Calculated properties

MACE-MPA-0 (machine-learned potential) predicts that Ba2Zn2SiPb (space group P-6m2) (remark: without LO-TO splitting) has a highest optical phonon frequency at Γ of 186 cm^-1.